1. calcium- and silicon-codoped wurtzite AlN, with 8.33% and 8.33% of cation sites occupied, respectively, (0001) layer biaxially strained by +3%, one quasi-random Al40Ca4Si4N48 structure, one polar domain: DFT (PBEsol) (remark: the same calculation in r2SCAN+rVV10 missed its lab check) piezoelectric constant d33,f of a clamped film (along its normal) 9.51 pm/V
2. adlayer of PtCp on Pt(111), 1.29 nm² surface supercell: rev-vdW-DF2 work function (0.8 per nm²) 4.63 eV, mean Bader charge per adsorbate (0.8 per nm²) 0.40 e, work function (3.1 per nm²) 3.98 eV, mean Bader charge per adsorbate (3.1 per nm²) 0.00 e, work function (5.4 per nm²) 4.31 eV, mean Bader charge per adsorbate (5.4 per nm²) 0.03 e
3. PtCl(CO)* dissociation to Pt(CO)* + Cl* on Si-terminated PtSi(011) (cell axes ordered b < a < c): RPBE//rev-vdW-DF2 activation barrier from the adsorbed reactant 0.05 eV
4. bare Mo(110), reaction SiH3(NiPr2) → SiH2(NiPr2)* + H* (SiH3(NiPr2) = (diisopropylamino)silane) at a full inhibitor layer of butanethiol (bound by BuSH → C4H9S* + ½ H2; 5.9 per nm²), less one molecule per cell,, 1.54 nm² cell: optB88-vdW//r2SCAN+rVV10 (remark: not checked against measurements; the top may be a constrained point on the way into the layer) transition-state energy (relative to the separated reactants) 0.58 eV
5. c-silicon, substitutional rhodium dopant, q = 0, S = 1/2, approximately C_3v symmetry: hybrid DFT (HSE06) (remark: sensitive to the k-mesh) net spin on all the Rh atoms 0.24 electrons, net spin on all the Si atoms 0.76 electrons
6. a-InZnO (In:Zn = 1:3), In atom (bonded to 5 O at 2.05 to 2.18 Å), melt-quench model no. 3, without defects: r2SCAN with semicore states (remark: such values missed their lab check, which had only other elements; a learned potential made the glass) quadrupole coupling C_Q of ¹¹⁵In 129 MHz
7. gas-phase dissociative electron attachment e⁻ + SiCpMe3 → SiCpMe2 + CH3⁻: ωB97M-V//ωB97X-D3(BJ) (remark: not checked against measurements) thermochemical threshold energy at 0 K 3.97 eV
8. Ti on an outer site of S in free-standing monolayer TiS3: r2SCAN+rVV10 (remark: depends on the cell's size; such values missed their lab check) transition level above valence band (0/-1) 0.68 eV, transition level below conduction band (0/-1) -0.16 eV, transition level relative to the vacuum level (0/-1) -4.91 eV
9. Ti-doped tetragonal Hf0.5Zr0.5O2 (P42/nmc) with 12.5% of the cation sites substituted, fully relaxed, single Hf14Zr14Ti4O64 SQS: r2SCAN+rVV10 (remark: not checked against measurements; the tetragonal cell is distorted, and is tetragonal only on average) Hill bulk modulus 161 GPa, Hill shear modulus 36 GPa
10. gas-phase dissociation Si(CH2SiMe3)(OMe)3 → Si(CH2SiMe3)(OMe)2 + OCH3: B2GP-PLYP-D3(BJ)//ωB97X-D3(BJ) (remark: not checked against measurements) bond dissociation energy at 0 K 5.22 eV
11. gaseous NH⁺, doublet, cation of: imidogen: r2SCAN-D4//ωB97X-D3(BJ) (remark: a ground state's spin is unsure) electronic energy of the quartet relative to the doublet -0.21 eV
12. dissociative ionization of gaseous HfOCl2 into HfCl2 + O⁺ + 2 e⁻ by electron impact: PBE0-D3(BJ)//ωB97X-D3(BJ) (remark: not checked against measurements) thermochemical threshold energy at 0 K 20.99 eV
13. reaction Ru(CH3C(CH2)CC(CH2)CH3)(EtCp)* → Ru(EtCp)* + CH3C(CH2)CC(CH2)CH3* on Ru(10-11): rev-vdW-DF2 (remark: this method puts whole depositions too far uphill) reaction energy (each species adsorbed separately) -0.75 eV
14. gas-phase reaction IrH3⁻ → IrH2⁻ + H: ωB97M-V//ωB97X-D3(BJ) (remark: not checked against measurements; a ground state's spin is unsure) dissociation energy at 0 K 3.33 eV
15. amorphous WO3 with an OH density of 4.1 nm⁻², as a model of native W oxide, bis(ethylcyclopentadienyl)ruthenium adsorbed on a full inhibitor layer of bis(dimethylamino)dimethylsilane (bound by SiMe2(NMe2)2 + 2 H* → SiC4H13N* + C2H7N; 2.0 per nm²), less one molecule per cell,, 1.46 nm² surface unit cell: r2SCAN+rVV10 (remark: not checked against measurements; one patch of a glass that a learned potential made) molecular adsorption energy (negative if bound) -1.09 eV
16. gaseous ZnEt2(NMe3)⁺, doublet, cation of: diethyl(trimethylamine)zinc: ωB97X-D3(BJ) highest Hirshfeld spin population on one ethyl ligand 0.73, Hirshfeld spin population on the trimethylamine ligand 0.02
17. the gas-phase dissociative ionization e⁻ + CBrI3 → CBrI2⁺ + I + 2 e⁻: B2GP-PLYP-D3(BJ)//ωB97X-D3(BJ) (remark: this method's mean absolute error is over its lab check's limit) thermochemical threshold energy at 0 K 9.14 eV
18. 1,2,4-triazole adsorbed on bare W(110), coverage 0.88 per nm², intact: vdW-DF2 shortest bond from adsorbate N to surface W 2.22 Å
19. gas-phase reaction Fe(tfac)2 → Fe(tfac) + tfac, tfac: trifluoroacetylacetonato: a collision-limit estimate on ωB97M(2)//PBE0-D3(BJ) (remark: not checked against measurements; a ground state's spin is unsure) log10 of an upper bound on the high-pressure rate constant in s⁻¹ (200 °C) -33.1, log10 of an upper bound on the high-pressure rate constant in s⁻¹ (300 °C) -23.7, log10 of an upper bound on the high-pressure rate constant in s⁻¹ (400 °C) -17.0
20. the aqueous cleavage of the Si-O bond of Si(CH2SiH3)(OH)2-OSiH3 (a cluster model of a low-k film or a silane's monolayer) by acid hydrolysis with H3O⁺, 3 further explicit waters, etchant at 1 mol/L, associative path: ωB97M-V/SMD//B3LYP-D4 (remark: this method missed its lab check; probably too high, as the hydronium must stay beside the bond) Gibbs energy barrier at 25 °C (largest rise from the reactants or any minimum reached first) 98.5 kJ/mol, log10 of the Eyring rate per bond in s⁻¹ (25 °C, 1 mol/L of etchant) -4.5, log10 of the second-order Eyring rate constant per bond in L mol⁻¹ s⁻¹ (25 °C, dilute limit) -4.5
21. boron interstitial at the coincident-site interface joining Al3Sc(111) to the O-terminated α-quartz-type SiO2(0001) face, 0.87 nm² of interface per solute atom, surface cell ratio 3:4, relative rotation 30°, residual SiO2 strain 1.7% / 1.7%: DFT (r2SCAN) (remark: not checked against measurements; an idealized interface, with no sites tried inside the SiO2; the partner has distorted; a lower structure may exist) segregation energy from an interstitial site in bulk Al3Sc (negative if bound) (most stable site) -1.91 eV
22. aqueous cleavage of the Si-F bond of Si(OSiH3)2(OH)-F (a cluster model of fluorinated SiO2) by water, 3 additional explicit water molecules, pure water, associative mechanism: PBE0-D3(BJ)/SMD//B3LYP-D4 (remark: this method missed its lab check) Gibbs energy of the product complex relative to the separated reactants (25 °C) 22.0 kJ/mol
23. decomposition of chemisorbed or physisorbed CH3C(CH3)NC to surface-bound CH3C(CH2)NC and H on Ni/Si-terminated NiSi(111): harmonic transition-state theory on RPBE//rev-vdW-DF2 (remark: the surface itself rearranges) log10 of the backward rate constant in s⁻¹ (300 °C, per site at unit coverages) -0.2
24. electron ionization of gaseous Si2HCl5 with neutral loss of SiCl3 to leave SiHCl2⁺ and 2 free electrons, parent molecule: pentachlorodisilane: PBE0-D3(BJ)//ωB97X-D3(BJ) (remark: not checked against measurements) thermochemical threshold energy at 0 K 11.05 eV
25. gas-phase ion-pair formation e⁻ + MoOCl(OiPr) → MoOCl⁻ + OiPr⁺ (rearranged) + e⁻: B2GP-PLYP-D3(BJ)//ωB97X-D3(BJ) (remark: not checked against measurements; a ground state's spin is unsure) thermochemical threshold energy at 0 K 8.50 eV
26. α-cristobalite SiO2(101) with 4.9 single silanols per nm², Ta atom (bonded to 5 O, and to O of the surface) of intact adsorbed Ta(OEt)5, coverage 0.61 per nm²: r2SCAN ΔSCF on r2SCAN+rVV10 geometries (remark: not checked against measurements; less sure for a transition metal in a compound) core-level Ta 4f7/2 binding-energy shift (relative to Ta bonded to 5 O in gaseous Ta(OEt)5) 0.27 eV, initial-state part of the Ta 4f7/2 shift (relative to Ta bonded to 5 O in gaseous Ta(OEt)5) 0.89 eV, final-state (screening) part of the Ta 4f7/2 shift (relative to Ta bonded to 5 O in gaseous Ta(OEt)5) -0.62 eV
27. (Sn_Ga + F) near the a-SiO2/a-InGaZnO4 interface (model 2), 2.5 Å from interface 1 on the amorphous InGaZnO4 side: hybrid DFT (HSE06) (remark: one site in one model; this method missed its lab check) isotropic Sn-119 hyperfine coupling of the atom with the most spin (charge state +1) -14676.9 MHz
28. H-covered Rh(111) at a coverage of 1.3 H atoms/nm², starting from the clean surface, surface unit cell of 0.75 nm²: r2SCAN+rVV10 (remark: from a provisional projection; its electronic state is in doubt; r2SCAN+rVV10's magnetism here may be an artefact) mean ICOHP of the intact back bonds to Rh before the modification (surface Rh bonded to 1 H of the added atoms) -1.27 eV, mean ICOHP of the intact back bonds to Rh after the modification (surface Rh bonded to 1 H of the added atoms) -1.19 eV
29. V_O defect in the interface region of a-HfO2 on a-InGaZn4O7, layer: amorphous InGaZn4O7, distance from interface 2: 2.0 Å, bonded atoms: 1 Ga + 1 In + 2 Zn: HISS (remark: one site in one model; shallow levels aren't counted; the defect moves or rebonds away from this site; includes a wider rearrangement of the stack; a lower structure may be missing) stable charge across the gap of amorphous InGaZn4O7 2 e
30. cyclo[CH(SiH2)CHCHCHCH](ads) on Si-terminated MoSi2(10-11) (hexagonal phase): RPBE//rev-vdW-DF2 (remark: the same calculation in rev-vdW-DF2 missed its lab check) formation energy (against SiH4(g), CH4(g) and H2(g)) 6.28 eV
31. F⁻-induced Ge–O bond scission of GeH3-OH in water, 3 extra explicit H2O, [etchant] = 1 M, associative pathway: PBE0-D3(BJ)/SMD//B3LYP-D4 (remark: this method missed its lab check; the change with temperature is unreliable; rough, as its top isn't a saddle) log10 of the Eyring rate per bond in s⁻¹ (80 °C, 1 mol/L of etchant) -0.6
32. gaseous Ta(NtBu)Br2, name: dibromo(tert-butylimido)tantalum: ωB97M-V without VV10//ωB97X-D3(BJ) (remark: not checked against measurements) mean static electronic polarizability 21.7 Å³